Calculated properties

r2SCAN+rVV10 gives the Sr-Ag-Ga compound Sr3AgGa in No. 63 a mean Bader charge (Sr) of 1.11 e, a mean Bader charge (Ag) of -1.55 e and a mean Bader charge (Ga) of -1.80 e.